Simulation summary

Formula & Case & Method & Remark & Result \\
\hline
Mo(CO)3 adsorbed on Mo(110) precovered with 11.4 O per nm² & 1.75 nm² cell & rev-vdW-DF2 & the layer rearranges into a higher form than its reference, and a lower one may exist; the layer has a lower arrangement that the search missed & net atoms-in-molecules (AIM) charge of the adsorbate 0.09 e; work function shift upon adsorption -0.13 eV; harmonic ν_max of the adsorbate 2031 cm⁻¹ \\
MeOH adsorbed on α-quartz SiO2(0001) with 9.7 geminal silanols per nm² & coverage 0.70 per nm², intact & r2SCAN+rVV10 & - & net QTAIM charge of the adsorbate 0.04 e; adsorption-induced vacuum level shift -0.14 eV \\
Rh(C2H4)2/Rh(111) & - & rev-vdW-DF2 & - & net atoms-in-molecules (AIM) charge of the adsorbate 0.05 e; work function shift on adsorption at 1 adsorbate per 1.01 nm² -0.85 eV; harmonic ν_max of the adsorbate 3101 cm⁻¹ \\
atomic H adsorbed on Si(100)-(2×1), with one NH2 and one H on each dimer, and every NH2 on the same side of the row & adsorbate density 0.85 nm^-2 & r2SCAN+rVV10 & a self-trapped state could be lower; the gap nearly closes, so it's sensitive to the cell and method & net QTAIM charge of the adsorbate 0.43 e; adsorption-induced vacuum level shift -1.02 eV; absolute Hirshfeld spin moment of the adsorbate 0.00 Bohr magnetons \\
Mo(cyclo[CCHCHCHCHCH]) adsorbed on Mo/Si-terminated tetragonal MoSi2(110) & - & rev-vdW-DF2 & - & net atoms-in-molecules (AIM) charge of the adsorbate -0.18 e; work function shift on adsorption at 1 adsorbate per 1.25 nm² -0.52 eV; harmonic ν_max of the adsorbate 3112 cm⁻¹ \\
Ru(tmm) adsorbed on Ru(10-11) & tmm: trimethylenemethane & rev-vdW-DF2 & - & net atoms-in-molecules (AIM) charge of the adsorbate -0.36 e; work function shift on adsorption at 1 adsorbate per 0.93 nm² -0.78 eV; harmonic ν_max of the adsorbate 3032 cm⁻¹ \\
adsorbed CH2 on a fluorinated monoclinic HfO2 (-111) surface carrying 18.3 F atoms per nm² & adsorbed without dissociation, 0.76/nm² & r2SCAN+rVV10 & the surface is metastable, as it has a lower form; a bond of the surface opens & net QTAIM charge of the adsorbate 0.13 e; adsorption-induced vacuum level shift -0.25 eV; absolute Hirshfeld spin moment of the adsorbate 0.00 Bohr magnetons \\
NH3 adsorbed on Cl-terminated Ge(100)-(2×1) with one Cl per dimer atom & adsorbed without dissociation, 0.78/nm² & r2SCAN+rVV10 & - & net QTAIM charge of the adsorbate 0.07 e; adsorption-induced vacuum level shift -0.26 eV \\
surface-bound MoO(NH) on (001)-oriented, Mo/N-terminated beta-phase Mo2N & - & rev-vdW-DF2 & - & net atoms-in-molecules (AIM) charge of the adsorbate -0.88 e; work function shift on adsorption at 1 adsorbate per 1.08 nm² 0.09 eV; harmonic ν_max of the adsorbate 3427 cm⁻¹ \\
dicobalt hexacarbonyl tert-butylacetylene adsorbed on fluorinated α-Al2O3(0001), with 15.3 bridging F per nm² & adsorbed without dissociation, 0.73/nm² & r2SCAN+rVV10 & - & net QTAIM charge of the adsorbate 0.02 e; adsorption-induced vacuum level shift 0.25 eV \\
BuPO3H2 adsorbed on W(110), with half a layer of O in threefold hollows (2×1) & adsorbed without dissociation, 0.59/nm² & r2SCAN+rVV10 & - & net QTAIM charge of the adsorbate 0.08 e; Δφ upon adsorption -0.82 eV \\
CCCHO/Cu(111) & - & rev-vdW-DF2 & - & net atoms-in-molecules (AIM) charge of the adsorbate -0.75 e; work function shift on adsorption at 1 adsorbate per 0.9 nm² -0.46 eV; harmonic ν_max of the adsorbate 2961 cm⁻¹ \\
WF6 on unpassivated, bare Ir(111) & adsorbed without dissociation, 0.98/nm² & r2SCAN+rVV10 & - & net QTAIM charge of the adsorbate -0.17 e; Δφ upon adsorption 0.01 eV \\
Ti(N(CH3)2)2(HCl)NCl adsorbed on N/Ti-terminated TiN(100) & - & rev-vdW-DF2 & - & net atoms-in-molecules (AIM) charge of the adsorbate -1.23 e; work function shift on adsorption at 1 adsorbate per 1.34 nm² 0.57 eV; harmonic ν_max of the adsorbate 3055 cm⁻¹ \\